Calculated properties

Q: What does r2SCAN meta-GGA give for the (1 0 0) Mg2Rh3In surface (Cmmm, #65) (11.0 Å film)?
A: The surface energy is 1.7 J/m2.

Q: What does HSE06 hybrid DFT give for Ta2NiPtSi2 (P-4m2, #115)?
A: The computed band gap is 0.0 eV.

Q: What does SCAN+rVV10 give for the (1 0 0) ordered Sc0.5In0.5N surface (Pmma, #51) (11.3 Å film)?
A: The ionization energy is 4.0 eV.

Q: What does WC give for a tantalum-on-aluminum substitution in scandium orthoaluminate perovskite (Pnma, #62) (1 in 8)?
A: The net spin moment of the cell is 2 μB.

Task: estimate the rev-vdW-DF2 result for a ruthenium-on-iridium substitution in CaZrIr4Si4 (P4/mmm, #123) (1 in 12) (remark: doubtful: it includes the strain energy of another functional's geometry).
Answer: substitution energy 0.3 eV

Task: estimate the N12 result for a magnesium-on-tin substitution in cubic stannic oxide (Pa-3, #205) (1 in 16).
Answer: substitution energy 2.0 eV

Task: estimate the HSE06 hybrid DFT result for the (11-20) Ta4AuC2As surface (P-6m2, #187) (4.8 Å film).
Answer: density of states within about 0.2 eV of the Fermi level 0.465 states/eV per atom

Q: What does HISS give for the (0 0 1) WVO4 surface (P-42_1m, #113) (11.1 Å film)?
A: The ionization energy is 6.4 eV.